DFT results

With HSE06, we obtain for Ag on Zr's site in monoclinic ZrO2 (space group P21/c) (in its lowest form at each charge) (remark: not checked against measurements) a change in formation energy at a hydrostatic volume change of -1.5% (charge -1, Fermi level at the valence band top) of 51 meV, a change in formation energy at a hydrostatic volume change of +1.5% (charge -1, Fermi level at the valence band top) of -65 meV, a change in formation energy at -2% biaxial strain in the (001) plane (charge -1, Fermi level at the valence band top) of 356 meV, a change in formation energy at +2% biaxial strain in the (001) plane (charge -1, Fermi level at the valence band top) of -259 meV, a change in formation energy at -1% strain under uniaxial stress along [100] (charge -1, Fermi level at the valence band top) of 14 meV and a change in formation energy at +1% strain under uniaxial stress along [100] (charge -1, Fermi level at the valence band top) of -26 meV.
Calculations on the gas-phase ion-pair formation e⁻ + AlH(OMe) → Al(OMe)⁺ + H⁻ + e⁻ with PBE0-D3(BJ)//ωB97X-D3(BJ) (remark: not checked against measurements) yield a thermochemical threshold energy at 0 K of 9.56 eV.
With r2SCAN, we obtain for Be on Ga's site next to C on O's site in β-Ga2O3 (space group C2/m) (charge +3, at a 6-fold site of Ga and a 4-fold site of O, C1 but nearly Cs symmetry, local vibrational mode: the 2nd highest of 3) (remark: its lab check passed, but had no case like this) a harmonic wavenumber of 1266 cm-1 and a harmonic wavenumber (¹³C in place of ¹²C at the defect's C) of 1240 cm-1.
Calculations on the electron-attachment-induced cleavage of vapor-phase ScCl3(NH3) into neutral ScCl2(NH3) and the atomic chlorine anion with r2SCAN-D4//ωB97X-D3(BJ) (remark: not checked against measurements) yield a thermochemical threshold energy at 0 K of 1.77 eV.
With r2SCAN+rVV10, we obtain for the reaction Si2H6(g) → Si2H5* + H* (dissociative adsorption) at the two atoms of one dimer (bare Si and bare Si) on clean Si0.5Ge0.5(001) 2x1 (cell cross-section 2.46 nm² parallel to the surface) (remark: one random arrangement of the alloy) a length of the new Si-Si bond in the product of 2.34 Å and a length of the new H-Si bond in the product of 1.49 Å.
Calculations on anatase TiO2:Y,Cl (1 Y replacing Ti, 1 Cl replacing O, 8-formula-unit cell) (most stable configuration found, cell and ions fully relaxed, Cm symmetry) with r2SCAN+rVV10 (remark: not checked against measurements) yield a mean bond length of Ti of 1.940 Å, an effective coordination number of Ti of 5.4, a mean bond length of Y of 2.224 Å and an effective coordination number of Y of 5.8.
Calculations on the gas-phase reaction cyclo[CH(CH3)CH2CH2CH2CH2CH2] → cyclo[C(CH3)CH2CH2CH2CH2CH] + H2 with PBE0-D3(BJ) (remark: not checked against measurements) yield a reaction enthalpy at 298 K of 123.4 kJ/mol and a reaction entropy at 298 K and 1 bar of 135 J/(mol K).
Calculations on the asymmetric Σ9 [1-10] (111)//(-1-15) tilt boundary in face-centered cubic copper with r2SCAN (remark: this method missed its lab check; a lower structure may exist) yield a grain boundary energy of 0.731 J/m² and an excess volume per area of 0.14 Å.